When H_i near the interface of nitrided SiO2 with polar-face 4H-SiC (4.9 Å into the 4H-SiC from interface 1, the Si face, (0001), of 4H-SiC against nitrided SiO2, bonded to 1 C + 1 Si at charge +1, bonded to 4 Si at charge -1) is calculated with DFT-HSE06 (remark: one site in one model; a metastable level; this method missed its lab check; includes rebonding), the Franck–Condon level for 0 → +1 above the valence band top of 4H-SiC is -0.20 eV, the structural relaxation energy after vertical charging, q = 0 to q = +1 is 2.55 eV and the ΔQ (+1/0) is 2.1 amu^½ Å.
We ran DFT-HSE06 on an interface-adjacent O vacancy in the Al2O3/4H-SiC(0001) heterostructure (Al2O3/4H-SiC interface #2 (C-face, (000-1)), 1.8 Å on the amorphous Al2O3 side, bonded to 3 Al) (remark: one site in one model; the glass itself may hold the carrier; this method missed its lab check; includes rebonding) and found that its Franck–Condon level for 0 → -1 above the valence band top of 4H-SiC is 3.39 eV, its structural relaxation energy after vertical charging, q = 0 to q = -1 is 0.97 eV, its Franck–Condon level for -1 → 0 above the valence band top of 4H-SiC is 1.20 eV, its structural relaxation energy after vertical charging, q = -1 to q = 0 is 1.22 eV and its ΔQ (0/-1) is 5.0 amu^½ Å.